DFT results

compound; space group; case; theory; remark; smallest interatomic separation [Å]
Co2Ni8Zn; C2/m; -; DFT (r2SCAN); -; 2.428
AlIn2; C2/c; -; DFT (r2SCAN); -; 2.830
TeTi2; C2/m; -; DFT (r2SCAN); -; 2.740
TaNi4Ga; C2/m; -; DFT (r2SCAN); -; 2.532
Na2TiO3; C2/c; -; hybrid DFT (HSE06); -; 1.762
S5Sc6; C2/m; -; DFT (r2SCAN); -; 2.522
AlNbO4; C2/c; -; hybrid DFT (HSE06); -; 1.816
FrAsH; C2/m; -; DFT (r2SCAN); -; 1.540
AsRuSe; P2_1/c; -; DFT (r2SCAN); -; 2.428
BiGdO4; P2_1/c; -; DFT (PBEsol); -; 2.073
Y3Cu4Si2; C2/m; -; DFT (r2SCAN); -; 2.371
BrILi2; Cm; -; hybrid DFT (HSE06); -; 2.528
Ag2In3; C2/m; -; DFT (r2SCAN); -; 2.921
In2SSe; P2/m; -; DFT (PBEsol); -; 2.531
AuLiS2(100); C2/m; 10.1 Å film; hybrid DFT (HSE06); doubtful: two programs disagree under PBEsol; 2.350
Ag2AuIn2Pd2; C2/m; -; DFT (r2SCAN); -; 2.736
Fe5Ga; C2/m; -; DFT (r2SCAN); -; 2.433
Hf4NO; P21/c; -; DFT (r2SCAN); -; 2.215
Cr2NiS4; C2/m; -; DFT (PBEsol); -; 2.288
Nb6Mo; C2/m; -; DFT (r2SCAN); -; 2.780
Al6MoNb; C2/m; -; DFT (r2SCAN); -; 2.658
CaGa2La2Ni4; C2/m; -; DFT (r2SCAN); -; 2.379
BaCuSbSe3; P2_1/m; -; hybrid DFT (HSE06); -; 2.500
Hf5N6Y; C2/m; -; DFT (r2SCAN); -; 2.223
AgAuK2S2; C2/m; -; hybrid DFT (HSE06); -; 2.322
Cr8V(100); I4/mmm; 8.5 Å film; DFT (r2SCAN); doubtful: a missing or small moment may come from starting with too little spin, or none; 2.231
Li2NiO3; C2/m; -; DFT (PBEsol); -; 1.867
TiNbCN; C2/m; -; DFT (r2SCAN); -; 2.103
CaLa2O6Zr; P2_1/c; -; hybrid DFT (HSE06); -; 2.078
MnPd10; C2/m; -; DFT (r2SCAN); -; 2.729
NbO4Sc; C2/c; -; hybrid DFT (HSE06); -; 1.848
PSe3Sr; P2_1/c; -; DFT (PBEsol); -; 2.190